DFT results

bixbyite In₂O₃, nitrogen-zinc pair (N_O–Zn_In), charge +3, spin 1/2, on the In site with 6 O at a mean 2.19 Å, about C1 symmetry, nucleus: In with 6 O at 2.11 to 2.36 Å, 3.43 Å from the atom with the most spin by r²SCAN on HSE06 geometries → quadrupole coupling eQVzz/h of ¹¹⁵In 244 MHz, net spin on the atom (in its Voronoi cell) 0.006 electrons